Calculated properties

vapor-phase conversion of RhH(CO)₃ into RhH₂(NH₂)(CO)₃ via NH₃ oxidative addition by PW6B95-D3(BJ)//ωB97X-D3(BJ) (remark: the same calculation in ωB97M-V missed its lab check on transition metals' reaction enthalpies) => reaction enthalpy at 298 K 104.8 kJ/mol
α-Al₂O₃ (space group R3̄c), Hf_Al center, total magnetic moment 1 μB for q = 0 and 0 μB for q = -1 by r²SCAN (remark: one vibration describes it poorly; such barriers missed their lab check, and real ones can be far lower) => classical capture barrier from the configuration-coordinate curves (electron capture at charge 0) 0.58 eV
otherwise H-terminated Si(110), reaction SiCl3* + H* → SiCl2* + HCl(g) (elimination from an adsorbed fragment; the group's Cl leaves with the other site's H, and its Si atom bonds to that site) at two bonded surface atoms (Si-SiCl3 and Si-H), calculated in a cell of 1.25 square nanometers by HSE06-D3(BJ)//r2SCAN+rVV10 (remark: not checked against measurements) => reaction energy (to the separated products) 2.48 eV, reaction energy (to the adsorbed products, before desorption) 2.28 eV, desorption energy of the gaseous product 0.20 eV
isolated neutral Rb–Rh atom pair, unrestricted formalism, lowest electronic state obtained by scalar-relativistic r2SCAN => net number of unpaired spins (1.5 Å apart) 0.00, net number of unpaired spins (1.6 Å apart) 0.00, net number of unpaired spins (1.8 Å apart) 0.00, net number of unpaired spins (2 Å apart) 0.00
Os (space group P63/mmc), free-standing 1 nm diameter [0001] nanowire, 24 atoms per repeat by RPBE on rescaled r2SCAN geometries (remark: functionals differ widely on its moments) => largest atomic magnetic moment 0.00 μB
the reaction CH3C(CH3)NH* → CH3C(CH3)N* + H* on Mo(111) by rev-vdW-DF2 (remark: not checked against measurements) => reaction energy (each species adsorbed separately) -0.42 eV
gaseous V(NEtMe), name: (ethylmethylamido)vanadium by r2SCAN-D4//ωB97X-D3(BJ) (remark: not checked against measurements) => vertical ionization energy 6.17 eV, adiabatic ionization energy (the cation is rearranged) 5.88 eV, vertical electron affinity 0.29 eV, adiabatic electron affinity 0.36 eV, anion vertical detachment energy 0.40 eV
isolated neutral P–Cl atom pair, lowest state found, E(AB) − E(A) − E(B) by scalar-relativistic Hartree-Fock (remark: not checked against measurements) => interaction energy (0.15 Å apart) 9237.7 eV, interaction energy (0.2 Å apart) 5332.4 eV, interaction energy (0.25 Å apart) 3355.1 eV, interaction energy (0.3 Å apart) 2280.5 eV, interaction energy (0.35 Å apart) 1660.5 eV, interaction energy (0.4 Å apart) 1209.3 eV
amorphous HfO2 with 6.7 OH per nm², reaction HfCl4 → HfCl3* + Cl* at a full inhibitor layer of butanethiol (bound by BuSH + OH* → C4H9S* + H2O; 3.3 per nm²), less one molecule per cell,, 1.19 nm² cell, gas at 10 Pa by transition-state theory on optB88-vdW//r2SCAN+rVV10 (remark: not checked against measurements; one patch of a glass that a learned potential made; the product can fall back, so it assumes a further step that takes 1 s; with estimated vibrations) => log10 of the net rate per site in s⁻¹, ignoring competing reactions (150 °C) -8.9, log10 of the net rate per site in s⁻¹, ignoring competing reactions (250 °C) -7.2, log10 of the net rate per site in s⁻¹, ignoring competing reactions (350 °C) -6.2
GaN, Cuᵢ center, energetically preferred configuration in each charge state by HSE (remark: not checked against measurements) => lowest principal value of the elastic dipole (positive if it expands the crystal) (charge +1, Fermi level at the valence band top) 11.2 eV, middle principal value of the elastic dipole (positive if it expands the crystal) (charge +1, Fermi level at the valence band top) 14.6 eV, highest principal value of the elastic dipole (positive if it expands the crystal) (charge +1, Fermi level at the valence band top) 14.6 eV
NiAl (space group Pm3̄m), under hydrostatic tension by RPBE (remark: past the first instability in r2SCAN) => hydrostatic tensile stress (at 10% mean linear strain) 22.6 GPa, hydrostatic tensile stress (at 12% mean linear strain) 23.7 GPa, hydrostatic tensile stress (at 14% mean linear strain) 24.3 GPa, hydrostatic tensile stress (at 16% mean linear strain) 24.3 GPa, hydrostatic tensile stress (at 18% mean linear strain) 23.8 GPa, hydrostatic tensile stress (at 20% mean linear strain) 23.0 GPa
ABC-type thermal ALD of Rh on Rh(111) (A = Rh(acac)3, B = O₂, C = NH₃), doses: 10 Pa for 2 s then 100 Pa for 10 s then 100 Pa for 10 s, with 5 s purges, acac: acetylacetonate by a mean-field microkinetic model on optB88-vdW//rev-vdW-DF2 (worse than guessing on published processes) (remark: this model missed its lab check; the model has no sink for the precursor's carbon, so any that stays limits growth) => lowest temperature of the ALD window (scanned from 50 to 400 °C) 175 °C